crystal  system  functional  remark  shortest Mo(adsorbate)-Co(surface) bond length [Å]
Co(0001) with adsorbed MoOCl₄ and no other surface species or termination layer  molecular adsorption, coverage 1.19 nm⁻²  rev-vdW-DF2  at best metastable, as a reacted form is lower in r2SCAN+rVV10  2.35